DFT results

We ran r2SCAN+rVV10 on CoGa$_3$Zr$_8$ (P422) and found that its formation energy from the elements is -0.42 eV per atom.
When Ag2PdSn (P-6m2) is calculated with DFT-HSE06 (remark: doubtful: it includes the strain energy of another functional's geometry), the formation energy from the elements is 0.08 eV per atom.
When HfCuKS$_3$ (Cmcm) is calculated with DFT-HSE06, the formation energy from the elements is -1.42 eV per atom.
We ran PET-OMat-S+D3(BJ) (machine-learned potential) on Cs2Ge3Te5 (C2/m) and found that its formation energy from the elements is -0.41 eV per atom.
We ran DFT-r2SCAN on CuZr$_4$Mg (P4/mmm) and found that its formation energy from the elements is -0.07 eV per atom.
We ran PET-OMAD-S (machine-learned potential) on antifluorite Mg$_2$C and found that its formation energy from the elements is 0.24 eV per atom.
We ran PET-OMat-S (machine-learned potential) on Ni$_2$PdPt$_2$Fe$_5$ (P4/mmm) and found that its formation energy from the elements is -0.11 eV per atom.
We ran DFT-r2SCAN on BaPt2AsSb (P21/m) and found that its formation energy from the elements is -0.92 eV per atom.
When SrCaAg4Ge2S8 (P222) is calculated with DFT-PBEsol, the formation energy from the elements is -0.73 eV per atom.
When Al$_6$Ni$_3$CoW$_6$ (P$\bar{6}$) is calculated with DFT-HSE06 (remark: doubtful: it includes the strain energy of another functional's geometry), the formation energy from the elements is 0.17 eV per atom.
When ZnCuHf (P$\bar{6}$2m) is calculated with DFT-HSE06 (remark: doubtful: it includes the strain energy of another functional's geometry), the formation energy from the elements is -0.19 eV per atom.
When SrGeSe$_3$ (C2/m) is calculated with DFT-r2SCAN, the formation energy from the elements is -1.08 eV per atom.
We ran optB88-vdW on Mg3PtAl3Ge2 (P-62m) (remark: doubtful: it includes the strain energy of another functional's geometry) and found that its formation energy from the elements is -0.45 eV per atom.
We ran DFT-PBEsol on CuAuPt$_2$ (R$\bar{3}$m) and found that its formation energy from the elements is -0.07 eV per atom.
We ran DFT-HSE06 on a 2D form of SnGeTe$_2$ (Pmc2$_1$) (number of layers: 1) (remark: doubtful: it includes the strain energy of another functional's geometry) and found that its formation energy from the elements is -0.09 eV per atom.
When AlIrRuZr (F$\bar{4}$3m) is calculated with revTPSS (remark: doubtful: it includes the strain energy of another functional's geometry), the formation energy from the elements is -0.87 eV per atom.